Simulation summary

Calculations on a neutral Fe-on-Mg antisite in SrMg2FeH8 [P-3m1] (36-atom cell) with SCAN yield a net μ_spin per cell of 4 Bohr magnetons and a largest on-site spin moment of 3.341 Bohr magnetons.
Calculations on Zn(Al) in 3R-CuAlO₂ (doped at 1 in 7, biaxially strained by +0.8% in the (0001) plane) with PBEsol (remark: doubtful) yield a net μ_spin per cell of 1 Bohr magnetons.
Calculations on Bi(S) in Au₂S [#224] (on 1 of 8 sublattice sites) with PBE (remark: doubtful: the moment doesn't fit the electron count, so bands are partly filled on this k-mesh) yield a net μ_spin per cell of 0.897 Bohr magnetons and a largest on-site spin moment of 0.158 Bohr magnetons.
Calculations on N substituting for O (site 2 of 3) in thortveitite-type In2Ge2O7 [C2/m] (14.3% N) with PBE yield a net μ_spin per cell of 1 Bohr magnetons.
Calculations on neutral V(Zn) (site 2 of 5) in Zn₅S₂Te₃ [#8] (cell size N_atoms = 30) with PBE (remark: doubtful) yield a net μ_spin per cell of 0.000 Bohr magnetons.
With r2SCAN+D3(BJ)-ATM, we obtain for neutral V(Mg) (site 3 of 4) in MgS [#186] (cell size N_atoms = 64) a net μ_spin per cell of 2 Bohr magnetons and a largest on-site spin moment of 0.412 Bohr magnetons.
Calculations on a neutral Ga vacancy in GaNbS2Se2 [Pm] (24-atom cell) with r2SCAN yield a net μ_spin per cell of 0.998 Bohr magnetons and a largest on-site spin moment of 0.215 Bohr magnetons.
With PBEsol, we obtain for neutral V(Ge) (site 1 of 2) in 4H-Ge [#194] (cell size N_atoms = 32) (remark: doubtful) a net μ_spin per cell of 0.325 Bohr magnetons and a largest on-site spin moment of 0.016 Bohr magnetons.
Calculations on Ba(Rb) in vacancy-ordered double perovskite Rb₂PdCl₆ (on 1 of 8 sublattice sites) with PBEsol (remark: doubtful) yield a net μ_spin per cell of 0.203 Bohr magnetons and a largest on-site spin moment of 0.023 Bohr magnetons.
Calculations on Ge substituting for B (site 2 of 2) in Al2BAs3 [P3m1] (1 in 6) with PBE+D3 (remark: doubtful) yield a net μ_spin per cell of 0.355 Bohr magnetons and a largest on-site spin moment of 0.069 Bohr magnetons.
Calculations on Br(Se) (next to 3 W) in WMo₃Se₂Te₆ [#156] (on 1 of 6 sublattice sites) with rev-vdW-DF2 (remark: doubtful) yield a net μ_spin per cell of 0.138 Bohr magnetons and a largest on-site spin moment of 0.020 Bohr magnetons.
With PBE, we obtain for neutral V(H) in B1 LiH (cell size N_atoms = 54) a net μ_spin per cell of 1 Bohr magnetons and a largest on-site spin moment of 0.024 Bohr magnetons.
Calculations on a neutral Mn vacancy in Sc2MnSe4 [Fd-3m] (28-atom cell) with PBE yield a net μ_spin per cell of 13 Bohr magnetons and a largest on-site spin moment of 4.095 Bohr magnetons.
Calculations on P substituting for C in a sheet of C (3.12% P) with PBE yield a net μ_spin per cell of 1 Bohr magnetons and a largest on-site spin moment of 0.056 Bohr magnetons.
Calculations on Ga substituting for Si (site 5 of 9) in GeSi9 [R3m] (1 in 36) with LDA (remark: doubtful) yield a net μ_spin per cell of 0.000 Bohr magnetons and a largest on-site spin moment of 0.000 Bohr magnetons.
With PBEsol, we obtain for Hf substituting for In (site 1 of 2) in In2Ga2AlP5 [Cm] (1 in 6) (remark: doubtful) a net μ_spin per cell of 0.114 Bohr magnetons and a largest on-site spin moment of 0.041 Bohr magnetons.
With PBE+D3(BJ), we obtain for Bi(Pb) (4-fold site) in PbZnSSe [#156] (on 1 of 8 sublattice sites) (remark: doubtful: the moment doesn't fit the electron count, so bands are partly filled on this k-mesh) a net μ_spin per cell of 0.557 Bohr magnetons and a largest on-site spin moment of 0.060 Bohr magnetons.
Calculations on a neutral Al vacancy in wurtzite AlP [P63mc] (36-atom cell) with PBEsol (remark: doubtful: the moment doesn't fit the electron count, so bands are partly filled on this k-mesh) yield a net μ_spin per cell of 1.141 Bohr magnetons and a largest on-site spin moment of 0.223 Bohr magnetons.
With r2SCAN, we obtain for neutral V(C) (4-fold site) in ZrSiC₂ [#186] (cell size N_atoms = 32) (remark: doubtful: the moment doesn't fit the electron count, so bands are partly filled on this k-mesh) a net μ_spin per cell of 0.562 Bohr magnetons and a largest on-site spin moment of 0.052 Bohr magnetons.
Calculations on As(S) in Al₄Se₃S [#156] (on 1 of 4 sublattice sites) with HSE03 (remark: doubtful) yield a net μ_spin per cell of 0.985 Bohr magnetons.
Calculations on Nb(Ti) in HfTiCl₈ [#3] (on 1 of 4 sublattice sites) with r2SCAN+rVV10 yield a net μ_spin per cell of 1 Bohr magnetons and a largest on-site spin moment of 0.557 Bohr magnetons.
Calculations on Cd substituting for In in InAl2P2As [P3m1] (25% Cd) with LAK (remark: doubtful: the moment doesn't fit the electron count, so bands are partly filled on this k-mesh) yield a net μ_spin per cell of 0.556 Bohr magnetons and a largest on-site spin moment of 0.093 Bohr magnetons.
With PBE, we obtain for Mg(Zn) in MnZnS₂ [#8] (on 1 of 8 sublattice sites) a net μ_spin per cell of 0.000 Bohr magnetons and a largest on-site spin moment of 3.907 Bohr magnetons.
With LDA, we obtain for neutral Nᵢ in AlN [#139] (-2% biaxial strain in the (001) plane, 32-atom supercell) a net μ_spin per cell of 1 Bohr magnetons and a largest on-site spin moment of 0.321 Bohr magnetons.